First-principles data

When barium-doped Hf0.5Zr0.5O2, antipolar orthorhombic phase (Pbca), 3.12% of cation sites doped, 1.56% of oxygen sites vacant as compensation (clamped to the polar phase's (001) plane at -3% biaxial strain, in its own lowest orientation, one quasi-random Zr16Hf15BaO63 cell) is calculated with r2SCAN+rVV10 (remark: not checked against measurements), the shortest edge of the pseudocubic cell is 4.891 Å, the middle edge of the pseudocubic cell is 5.114 Å and the longest edge of the pseudocubic cell is 5.309 Å.
We ran rev-vdW-DF2 on an ordered monolayer of the phosphonic acid C18H39O3P (R-PO(OH)2 → RPO3H* + H*, R = octadecyl, H* on a surface anion) on uncovered (110) surface of TiO2 with the rutile structure (3.49 molecules per nm², 2 per cell) (remark: sensitive to the slab's thickness; protons moved, so the layer isn't quite the equation's product) and found that its number of gauche bonds in the tails is 0 per cell, its mean number of bonds to the surface is 1.5 per molecule and its mean bond length from the molecule's O to the surface's Ti is 2.07 Å.
We ran DD-PBE0 on HSE06 geometries on In on Hf's site next to N on O's site in monoclinic HfO2 (P21/c) (charge +1, spin 1/2, on the O site with 3 Hf at a mean 2.08 Å, about C1 symmetry, nucleus: Hf with 7 O at 2.03 to 2.24 Å, 3.08 Å from the atom with the most spin) (remark: the isotropic part lacks core polarization) and found that its isotropic ¹⁷⁷Hf hyperfine coupling a is 25.7 MHz and its axial ¹⁷⁷Hf hyperfine coupling b (A∥ = a + 2b) is 2.66 MHz.
When an ordered monolayer of the amine C10H6F17N (R-NH2 → RNH2*, R = 1H,1H,2H,2H-perfluorodecyl) on bare hexagonal La2O3(0001) is calculated with r2SCAN+rVV10 on rev-vdW-DF2 geometries (remark: this kind of calculation missed its lab check), the packing density with the lowest energy per molecule (out of 2.49, 2.99 and 3.74) is 2.99 molecules/nm².
When the band of the bend of OH bonded to Si (mixed with the motion of the slab's own bonds; the 3rd highest in wavenumber of 3 such; one mode per cell) at the reacting site before the step O-H* + SiMe3(NEt2) → O-SiMe2(NEt2)* + CH4 on a-SiO2 surface at a coverage of 4.1 OH/nm² (1.5 nm² cell) is calculated with r2SCAN+rVV10 (remark: one small patch, and a learned potential made the glass; less sure, as it couples to atoms that were held), the share of the named motion in the band is 69 %.
When an O atom (bonded to 1 In and 2 Ga; 3.73 Å from the defect) at an O vacancy (charge +2; the missing O was bonded to 1 In and 2 Ga; nearest metals Ga at 2.0 Å, In at 2.1 Å, In at 2.8 Å, Ga at 3.0 Å and Ga at 3.1 Å) in a-InGaZnO4 (cooling rate 270 K/ps) is calculated with DFT-r2SCAN (remark: not checked against measurements; a learned potential made the glass; without the cell's charged background, about 0.2 eV higher per unit of positive charge; with the core hole its sign may differ), the initial-state O 1s binding-energy shift (relative to its element's mean in the defect-free film) is 0.44 eV and the initial-state O 1s binding-energy shift (relative to the same atom without the defect) is 0.02 eV.
We ran collision theory for hard spheres 5 Å across on the gas-phase formation of GaH2F and AlH2F from GaHF2 and AlH3 via ligand exchange (remark: not checked against measurements; no saddle was found, and the real rate may be far lower; the pair may be trapped as a complex) and found that its log10 of an upper bound on the rate constant in cm³ molecule⁻¹ s⁻¹ (100 °C, high-pressure limit) is -9.3, its log10 of an upper bound on the rate constant in cm³ molecule⁻¹ s⁻¹ (200 °C, high-pressure limit) is -9.3, its log10 of an upper bound on the rate constant in cm³ molecule⁻¹ s⁻¹ (300 °C, high-pressure limit) is -9.2 and its log10 of an upper bound on the rate constant in cm³ molecule⁻¹ s⁻¹ (400 °C, high-pressure limit) is -9.2.
When the reaction SiClI* → SiCl* + I* on Co/Si-terminated CoSi2(110) is calculated with harmonic transition-state theory on rev-vdW-DF2 (remark: this method missed its lab check on barriers), the log10 of the forward rate constant in s⁻¹ (200 °C) is 10.4, the log10 of the forward rate constant in s⁻¹ (300 °C) is 10.8, the log10 of the forward rate constant in s⁻¹ (400 °C) is 11.0 and the log10 of the backward rate constant in s⁻¹ (300 °C, per site at unit coverages) is 5.1.
We ran LAK on r2SCAN geometries on an O atom (bonded to 2 In and 2 Zn; 2.57 Å from the defect) at an O vacancy holding two H (charge 0; as two H on metals; the missing O was bonded to 1 In, 1 Ga and 2 Zn; nearest metals Ga at 1.8 Å, Zn at 2.1 Å, In at 2.4 Å, Zn at 2.6 Å and Ga at 3.3 Å) in amorphous InGaZnO_x (In/Ga/Zn molar ratio 1/1/4) (remark: such values missed their lab check; a learned potential made the glass) and found that its quadrupole coupling C_Q of ¹⁷O is -0.83 MHz.
When an O atom (bonded to 3 Ga; 2.22 Å from the defect) at an O vacancy holding two H (charge +2; as one H on metal and a hydroxyl; the missing O was bonded to 1 In, 1 Ga and 1 Zn; nearest metals Ga at 2.0 Å, In at 2.2 Å, Zn at 2.2 Å, Ga at 3.2 Å and Ga at 3.8 Å) in amorphous InGaZnO_x (In/Ga/Zn molar ratio 1/4/1) is calculated with DFT-r2SCAN (remark: such values missed their lab check; a learned potential made the glass), the quadrupole coupling C_Q of ¹⁷O is 4.45 MHz and the field-gradient asymmetry η is 0.56.
We ran DFT-HSE06 on La on Hf's site next to N on O's site in HfZrO4 (Pc) (polar orthorhombic phase, Hf and Zr in alternate (001) planes, charge +1, spin 1/2, on the O site with 2 Hf and 2 Zr at a mean 2.19 Å, about C1 symmetry, nucleus: La with 7 O at 2.27 to 2.77 Å and 1 N at 2.64 Å, part of the defect, 2.64 Å from the atom with the most spin) (remark: this charge is never the stable one; the isotropic part lacks core polarization) and found that its principal ¹³⁹La hyperfine value (smallest in size) is -4.33 MHz, its principal ¹³⁹La hyperfine value (middle in size) is -9.35 MHz and its principal ¹³⁹La hyperfine value (largest in size) is -14.5 MHz.
When a cluster of 6 Re atoms on a MoS2 monolayer (unreacted with the surface) is calculated with r2SCAN+rVV10 (remark: this method missed its lab check), the energy of the heaped or upright form less the flat-lying form is -2.88 eV.
When a Zn atom (bonded to 4 O; 2.47 Å from the defect) at interstitial H (charge -1; as a hydroxyl; nearest metals Zn at 2.5 Å, In at 2.7 Å, Zn at 2.7 Å, Zn at 2.8 Å and In at 3.1 Å) in amorphous InGaZnO_x (In/Ga/Zn molar ratio 2/1/3) is calculated with HSE06 on r2SCAN geometries (remark: such values missed their lab check; a learned potential made the glass; metals trap two of the electrons, and in HSE06 such forms are almost never as stable as charge +1; includes a lasting rearrangement of the glass), the quadrupole coupling C_Q of ⁶⁷Zn is -32.3 MHz.
We ran transition-state theory with Eckart tunneling on r2SCAN-D4//ωB97X-D3(BJ) on Co(acac)2 + SiHCl3 → Co(SiCl3)(acac) + Hacac (gas-phase silylation) (Hacac: acetylacetone (enol), acac: acetylacetonate) (remark: not checked against measurements) and found that its log10 of the rate constant in cm³ molecule⁻¹ s⁻¹ (100 °C, high-pressure limit) is -30.0, its log10 of the rate constant in cm³ molecule⁻¹ s⁻¹ (200 °C, high-pressure limit) is -26.8, its log10 of the rate constant in cm³ molecule⁻¹ s⁻¹ (300 °C, high-pressure limit) is -24.7 and its log10 of the rate constant in cm³ molecule⁻¹ s⁻¹ (400 °C, high-pressure limit) is -23.2.
When the etch reaction CuO(s) + 2 HCl(g) + TMEDA(g) → CuCl2(TMEDA)(g) + H2O(g) (TMEDA = tetramethylethylenediamine) of bulk CuO (P21/c) is calculated with RPBE//r2SCAN+rVV10 (remark: only r2SCAN+rVV10 has a lab check's verdict; r2SCAN+rVV10 distorts this crystal's cell), the overall reaction energy per atom removed is -1.44 eV.
When the C–Ti complex (CSi–TiSi) in beta-Si3N4 (P6_3/m, hexagonal) (net spin 1 μB at charge -1 and 0 μB at charge -2, in a metastable form at charge -1) is calculated with HISS (remark: the spin is unsure; a lower electronic state was found; the carrier changes its orbital on the way; one vibration describes it poorly; such barriers missed their lab check, and real ones can be far lower), the Marcus capture barrier (electron capture at charge -1) is 0.03 eV and the Marcus capture barrier (hole capture at charge -2) is 0.60 eV.